Simulation summary

r²SCAN gives Ca replacing Sr in SnRh3Sr2 (space group R-3m) (substitution level 1/8) an energy of substitution of -0.29 eV.

AM05 gives Ga replacing Hg in Zn2HgSSe2 (space group P3m1) (substitution level 1/4) (remark: doubtful: it includes the strain energy of another functional's geometry) an energy of substitution of -0.25 eV.

PET-OMat-S (machine-learned potential) gives Zn replacing Ag in GaAg2SrGe (space group I4mm) (substitution level 1/10) an energy of substitution of -0.18 eV.

r2SCAN+SOC gives Pb replacing Sn (site 2 of 3) in Sn4TiPd3La2 (space group C222) (substitution level 1/12) (remark: doubtful: it includes the strain energy of another functional's geometry) an energy of substitution of 0.62 eV.

HSE predicts that Ag substituting for Zn in Ni6Zn2C (space group Fm-3m) (1 in 8) (remark: doubtful: it includes the strain energy of another functional's geometry) has an energy of substitution of 1.93 eV.

HSE gives As replacing O in LiNbO3-type TiNiO3 (substitution level 1/24) (remark: not the ground state) an energy of substitution of 7.40 eV.

MS0 gives Cl replacing I in NaH4O2I (space group P-1) (substitution level 1/6) (remark: doubtful: it includes the strain energy of another functional's geometry) an energy of substitution of -0.68 eV.

r2SCAN+rVV10 predicts that Te replacing S (7-fold site) in PtNa2S2 (space group Cmc2_1) (substitution level 1/12) has an energy of substitution of 1.03 eV.

r²SCAN predicts that Hg replacing Zn in wurtzite ZnTe (space group P6_3mc) (substitution level 1/18) has an energy of substitution of 0.83 eV.

GGA-PBEsol gives Nb replacing Pt (next to 6 Te) in mitrofanovite Pt3Te4 (substitution level 1/12) an energy of substitution of 1.27 eV.

r²SCAN gives Li substituting for Ni in CoPtNiAl3 (space group P4/mmm) (1 in 8) an energy of substitution of 1.00 eV.

r²SCAN gives Cd replacing Al (site 1 of 2) in Al2Ga3BAs6 (space group P1) (substitution level 1/4) an energy of substitution of 1.66 eV.

HSE predicts that Te replacing Ga in rhombohedral GaLaO3 (substitution level 1/6) (remark: doubtful: two programs disagree under PBEsol) has an energy of substitution of 5.90 eV.

GGA-PBEsol gives Ni replacing Fe in W2FeLiO8 (space group C2/c) (substitution level 1/4) (remark: not the ground state; doubtful: two programs disagree under PBEsol) an energy of substitution of 1.62 eV.

GAM predicts that Se replacing Si in reidite (ZrSiO4) (space group I4_1/a) (substitution level 1/4) (remark: doubtful: it includes the strain energy of another functional's geometry) has an energy of substitution of 7.59 eV.

GGA-PBEsol gives Hg replacing In in Ga2InBAs4 (space group R3m) (substitution level 1/4) an energy of substitution of 0.49 eV.

GGA-PBEsol gives Pt replacing Co (12-fold site) in Co9YSi2 (space group I4_1/amd) (substitution level 1/18) an energy of substitution of -0.73 eV.

HSE predicts that Pb replacing Ag in AlAgSe2 (space group P-4m2) (substitution level 1/8) (remark: doubtful: it includes the strain energy of another functional's geometry) has an energy of substitution of 1.97 eV.

PET-OMat-S (machine-learned potential) predicts that Al replacing B in Pd6La2B (space group R-3m) (substitution level 1/4) has an energy of substitution of -1.26 eV.

LDA predicts that S replacing Sb (site 3 of 3) in Al5InAs3Sb3 (space group P3m1) (substitution level 1/9) has an energy of substitution of -0.67 eV.

HSE predicts that Zr replacing Y (site 1 of 3) in Rh3Y7 (space group P6_3mc) (substitution level 1/28) has an energy of substitution of 0.44 eV.

GGA-PBEsol predicts that Nb replacing Al in AlB2 (space group P-3m1) (substitution level 1/18) has an energy of substitution of -1.76 eV.

r²SCAN gives La replacing Y in CuY2As2 (space group P6_3/mmc) (substitution level 1/12) an energy of substitution of 0.08 eV.

GGA-PBEsol gives Si replacing Ge in tetragonal spinel GeCu2O4 (substitution level 1/4) (remark: doubtful: it relaxed to a cell whose proportions differ from the given one's by over 8%) an energy of substitution of -3.13 eV.

LDA gives Bi replacing Sn in SnSr4O6 (space group R-3c) (substitution level 1/4) (remark: doubtful: it includes the strain energy of another functional's geometry) an energy of substitution of 3.12 eV.

r²SCAN gives Cl substituting for O (site 3 of 3) in La2ZnTiO6 (space group P21/c) (1 in 24) an energy of substitution of 4.24 eV.

PET-MAD-S 1.6 (machine-learned potential) gives Cd replacing Al in Al2Pt7CaBa2 (space group C2/m) (substitution level 1/6) an energy of substitution of 2.25 eV.

HSE06+D3(BJ) gives Ge replacing Sb in BiSbAs2 (space group R3m) (substitution level 1/7) an energy of substitution of -0.01 eV.

PET-OMat-S (machine-learned potential) predicts that Ga replacing Si (site 1 of 2) in Ge3Si2C (space group P3m1) (substitution level 1/18) has an energy of substitution of 0.39 eV.

GGA-PBEsol predicts that Nb replacing Cu in stannite ZnCu2GeSe4 (space group I-42m) (substitution level 1/8) has an energy of substitution of 1.30 eV.

HSE gives Na replacing K (next to 6 Bi and 8 K) in Bi2AuK5 (space group R-3m) (substitution level 1/20) an energy of substitution of 0.34 eV.

vdW-DF predicts that Cr substituting for Mo in Nb2MoSi2 (space group P4/mbm) (1 in 6) (remark: doubtful: it includes the strain energy of another functional's geometry) has an energy of substitution of 0.29 eV.